First-principles data

alpha-GaN, phosphorus substituting for nitrogen complexed with arsenic substituting for nitrogen (PN–AsN), charge +1, spin 1/2, about C1 symmetry, nucleus: Ga with 3 N at 1.92 to 1.93 Å and 1 As at 2.29 Å, 2.29 Å from the atom with the most spin, the lower in isotropic coupling's size of 2 such | DD-PBE0 on HSE06 geometries | ⁶⁹Ga quadrupole coupling constant: 19.1 MHz | spin density integrated over the atom's Voronoi cell: 0.001 electrons
β-Ga2O3 [C2/m], Ti on Ga's site next to interstitial H, charge +1, spin 1/2, on the Ga site with 6 O at a mean 2.00 Å, about C1 symmetry, nucleus: Ga with 4 O at 1.83 to 1.87 Å, 3.42 Å from the atom with the most spin | DD-PBE0 on HSE06 geometries | ⁶⁹Ga quadrupole coupling constant: 16.3 MHz | spin density integrated over the atom's Voronoi cell: 0.001 electrons